Computed values

MgYCuP2 (P3m1), (11-20) surface, 8.0 Å film by HSE06 → valence band maximum below the vacuum level 4.30 eV
CoPt2Ni3 (P-3m1), (10-10) surface, 6.8 Å film by r2SCAN+rVV10 (remark: doubtful: it includes the strain energy of another functional's geometry) → γ_surf 2.35 J/m^2